Calculated properties

r2SCAN meta-GGA predicts that triclinic Cs1 Ga12 H12 K11 (P1) (distant pair) has a minimum distance between the two cesium atoms of 4.690 Å.